Computed values

- ordered Sn0.125Si0.875 (P3m1), neutral tin-site vacancy (VSn), 32-atom cell: PBEsol near-Fermi-level density of states (DOS, window half-width ≈ 0.4 eV) 0.223 states/eV per atom
- MgCd2HgSe4 (Cm), (010) surface, 8.6 Å film: HSE06@PBE calculated energy band gap 2.20 eV
- PtTe2, P substituting for Te in a sheet, 4.17% P: HSE06 E_vac − E_VBM 4.99 eV
- Ga3P2As (Imm2), (1 0 0) face, 7.8 Å film: HSE06@PBE E_vac − E_VBM 5.63 eV
- ordered In0.6Al0.4As (R3m), (11-20) face, 8.4 Å film: r2SCAN E_vac − E_VBM 5.35 eV
- PtPdSe4 (P21/c), selenium-site phosphorus (PSe) (site 2 of 2), 1 in 16: rev-vdW-DF2 (remark: doubtful) cell parameter a 5.975 angstrom, b 7.012 angstrom, lattice parameter c 5.904 angstrom
- FeB-type TiSi (Pnma), (0 0 1) face, 5.0 Å film: PBEsol near-Fermi-level density of states (DOS, window half-width ≈ 0.2 eV) 1.270 states/eV per atom
- Fe5Ni2 (C2/m), (1 0 0) face, 12.2 Å film: r2SCAN vacuum work function 4.55 eV
- Sn4As3 (R-3m), neutral tin self-interstitial (Sn_{i}), 28-atom cell, Sn-rich: LAK (remark: doubtful: it includes the strain energy of another functional's geometry) defect formation enthalpy ΔH_f 3.24 eV
- IrCuAl4 (R-3m): PBE (remark: without LO-TO splitting) highest-frequency Γ mode without LO–TO splitting 307 cm-1
- IrSb3 (Im-3), iridium-site ruthenium (RuIr), 1 in 8: r2SCAN (remark: doubtful) total spin magnetic moment of the cell 0.249 Bohr magnetons, largest local magnetic moment (spin contribution) 0.103 Bohr magnetons
- Co2GaAl (P4/mmm), (110) surface, 4.0 Å film: PBEsol ⟨d_NN⟩ 2.447 angstrom, film thickness t from the outermost nuclear positions 2.431 angstrom, minimum nearest-neighbour distance 2.441 angstrom
- ordered Ta0.5Nb0.5C (R-3m), (10-10) face, 5.5 Å film: PBE near-Fermi-level density of states (DOS, window half-width ≈ 0.2 eV) 0.385 states/eV per atom
- Sc2GaAlN4 (Pm): PBE directionally averaged hole effective mass (harmonic mean) 2.148 mₑ, polycrystalline shear modulus in the Voigt-Reuss-Hill approximation 60.86 GPa, E_VRH 160.8 GPa, maximum phonon frequency at Γ (simulation cell) 664.1 cm-1
- Sn3S2Se4 (Cm), nanosheet, 2 layers: PBE+D3(BJ) cleaving energy 0.36 J m-2
- LuInO3 (C2/m), (1 0 0) face, 17.5 Å film: PBE+D4 (remark: doubtful: it includes the strain energy of another functional's geometry) surface formation energy 1.19 J m-2